We ran rigid-ion Morse (force field) on cubic perovskite BZO (-3% (110) biaxial strain, out-of-plane dimension fixed) and found that its strain energy is 39.18 meV atom⁻¹ and its average in-plane stress (tensile positive) is -15.36 GPa.
When dimanganese boride (Mn2B) (I4/mcm, no. 140) (uniaxial strain ε = -1.5% along [100]) is calculated with PET-OMAD-S (machine-learned potential), the strain energy is 2.441 meV atom⁻¹ and the σ (uniaxial, tension positive) is -6.220 GPa.
When In2Ga2N3As (P3m1) (-1.6% uniaxial strain along [0001]) is calculated with PET-OMAD-S (machine-learned potential), the strain energy is 2.001 meV atom⁻¹ and the σ (uniaxial, tension positive) is -2.530 GPa.
We ran PET-OMat-S (machine-learned potential) on Pd2Au8InSn (P-1, no. 2) (-1.5% isotropic strain within the (001) plane) and found that its strain energy is 2.055 meV atom⁻¹ and its average in-plane stress (tensile positive) is -1.148 GPa.
When PtZn7 (Fm-3m, no. 225) (+1% isotropic strain within the (110) plane) is calculated with WC (remark: doubtful: the k-mesh, or the interpolation on it, may be too coarse), the strain energy is 1.237 meV atom⁻¹ and the average in-plane stress (tensile positive) is 1.593 GPa.
When eta-AuSn4 (Ccce, no. 68) (+2% isotropic strain within the (001) plane) is calculated with PET-MAD-S 1.6 (machine-learned potential), the strain energy is 4.664 meV atom⁻¹ and the average in-plane stress (tensile positive) is 1.412 GPa.
When Ca4Mg4Si3Ge (I4mm, no. 107) (+1.5% (001) biaxial strain, out-of-plane dimension fixed) is calculated with PET-MAD-S 1.6 (machine-learned potential), the strain energy is 3.832 meV atom⁻¹ and the average in-plane stress (tensile positive) is 1.698 GPa.
When Lu2Si2O7 (C2/m) (+1.12% shear strain between [001] and [010]) is calculated with PET-OMAD-S (machine-learned potential), the strain energy is 0.344 meV atom⁻¹ and the shear stress σs is 0.800 GPa.
We ran PET-OMAD-S (machine-learned potential) on LaYNi2Ge4 (Amm2, no. 38) (+1.5% isotropic strain within the (001) plane) and found that its strain energy is 2.636 meV atom⁻¹ and its average in-plane stress (tensile positive) is 1.655 GPa.
We ran PET-OMAD-S+D3(BJ) (machine-learned potential) on MgZn7O8 (Cm) (+1.6% biaxial strain in the (100) plane, other dimensions held) and found that its strain energy is 5.604 meV atom⁻¹ and its average in-plane stress (tensile positive) is 4.717 GPa.
When InAl7N2P6 (Pmm2, no. 25) (uniaxial strain ε = -1.2% along [010]) is calculated with PET-OMAD-S (machine-learned potential), the strain energy is 1.095 meV atom⁻¹ and the σ (uniaxial, tension positive) is -1.663 GPa.
When BaScB2O6 (R-3) (+2% uniaxial strain along [1-100], other dimensions held) is calculated with r2SCAN meta-GGA, the strain energy is 2.844 meV atom⁻¹ and the σ (uniaxial, tension positive) is 3.736 GPa.